Calculated properties

1. Ni(dmap)2 adsorbed on Ni/Si-terminated NiSi(111) precovered with 10.4 O per nm², 1.54 nm² cell, dmap: 1-dimethylamino-2-propoxide: rev-vdW-DF2 (remark: the surface itself rearranges; the layer rearranges into a lower form than its reference; an adsorbed state may be short-lived; the layer has a lower arrangement that the search missed; may include a further rebuilding of the surface) longest Ni-N bond length within the adsorbate 2.21 Å, longest C-N bond length within the adsorbate 1.49 Å